| formula | space group | system | theory | remark | result |
|---|---|---|---|---|---|
| NbWS2Te2 | - | Ta-for-Nb substitution in a sheet, 25% Ta | rSCAN | - | electronic density of states near the Fermi level (within about 0.4 eV) 0.546 states/eV per atom |
| trigonal Mg3Cd3SeS5 | P31m, #157 | - | DFT (PBE) | - | orientationally averaged effective hole mass (harmonic average) 0.487 m_e; enthalpy of mixing ΔH_mix from the P3m1 end members MgCdS2 and MgCdSe2 0.187 meV per atom |
| tetragonal TiMoC | I-4m2, #119 | (100) slab, 6.3 Å film | DFT (PBEsol) | - | electronic density of states near the Fermi level (within about 0.2 eV) 0.784 states/eV per atom |
| Li2O | Fm-3m | (111) surface, 8.0 Å film | DFT (PBEsol) | doubtful: it includes the strain energy of another functional's geometry | specific surface energy 0.63 J/m² |
| monoclinic BiSbSe3 | Cc, #9 | (010) slab, 11.2 Å film | DFT (PBE) | - | EA 3.76 eV |
| Bi2O2Se | I4/mmm | (101) surface, 3.7 Å film | r²SCAN+rVV10 | doubtful: it includes the strain energy of another functional's geometry | specific surface energy 0.55 J/m² |
| pyrite-type GeO2 | - | (001) slab, 9.5 Å film | PBEsol+D3 | - | EA 5.61 eV |
| calcite CaCO3 | R-3c | neutral O vacancy, 40-atom cell | DFT (r2SCAN) | - | average nearest-neighbor outward relaxation at the defect site -0.296 Å; greatest distance moved by any host atom 0.296 Å |
| rock-salt TiN | - | (110) slab, 10.5 Å film | DFT (PBE) | - | average nearest-neighbor distance ⟨d_NN⟩ 2.059 Å; z_max − z_min of the slab's atomic positions 8.935 Å; smallest interatomic separation 1.989 Å |
| RuNiAgAl2 | I4mm | Ir substituting for Ru, 1 in 5 | AM05 | - | electronic density of states near the Fermi level (within about 0.4 eV) 0.451 states/eV per atom |
| NiAs-type MgTe | P63/mmc, #194 | (10-10) slab, 7.2 Å film | hybrid DFT (HSE06) | - | VBM depth below vacuum 6.11 eV |
| monoclinic Bi2Sb4Te9 | C2/m, #12 | - | PET-OMat-S+D3(BJ) (machine-learned potential) | - | bulk elastic modulus 34 GPa |